{"formula": "fluorinated monoclinic HfO2(-111) surface at a F coverage of 18.3 nm⁻²", "case": "reaction Hf* + 4 F* + 3 Hdmae(g) → Hf vacancy + HfF(dmae)3(g) + 3 HF(g) (dmae = 2-dimethylaminoethoxide) at a top Hf atom (originally bonded to 6 F; already out on the surface, 6.3 Å from its lattice site), rebuilt surface structure, A_cell = 1.31 nm²", "xc": "ωB97M-V//r2SCAN+rVV10", "remark": "r2SCAN+rVV10 missed its lab check on which materials etch; the surface has many rebuilt forms, and lower ones may exist; the surface is metastable, as it has a lower form", "overall reaction energy per atom removed [eV]": 2.28}